PBEsol on r2SCAN+rVV10 geometries predicts that a free-standing ZrO$_{2}$ slab (parent phase: polar orthorhombic Pca21, orientation: (001), cation layers: 6) (P along [001], 1×2 supercell, 2 each of OH⁻ on the (+) polar surface and H⁺ on the (−) polar surface, Zr-site doping with 2 Y plus 1 O vacancy per 53 Å² supercell, Y in cation layer 1 counted from the (+) surface) (remark: the same calculation in r2SCAN+rVV10 missed its lab check; includes a lasting rearrangement of the host; the doped film is only metastable with the dopants in the middle; includes a rearrangement of a face with the dopants in the middle) has a segregation energy from the film's middle (negative if favorable) of -0.079 eV per Y.

r2SCAN+rVV10 predicts that an isolated slab with 6 metal-atom layers built from bulk P21/c HfO$_{2}$ in the ($\bar{1}$11) orientation (2 H$_{2}$O per face per 44 Å² cell, 2 Y_Hf and 1 O vacancy, second-layer cation dopants) (remark: this method missed its lab check) has a segregation energy from the film's middle (negative if favorable) of -0.206 eV per Y.

r2SCAN+rVV10 predicts that a t-Hf$_{0.5}$Zr$_{0.5}$O$_{2}$ (101) slab in vacuum (P42/nmc, 6 cation layers) (indexed on a 3.6 × 3.6 × 5.2 Å cell, Hf and Zr in alternate planes, with 2 H2O taken up on each face, doped with 2 Y for Hf and 1 O vacancy per 45 Å² cell, dopants in the outermost cation layer at the face with the higher vacuum level before doping) (remark: this method missed its lab check) has a segregation energy from the film's middle (negative if favorable) of -0.454 eV per Y.

r2SCAN on r2SCAN+rVV10 geometries predicts that an isolated (0001)-oriented La$_{2}$O$_{3}$ film with 6 cation layers, taken from the hexagonal P-3m1 structure (bare (2×2) cell, 1 Y_La per 53 Å², dopants in the outermost cation layer, indexed on a 3.9 × 3.9 × 6.1 Å cell) (remark: the same calculation in r2SCAN+rVV10 missed its lab check) has a segregation energy from the film's middle (negative if favorable) of 0.286 eV per Y.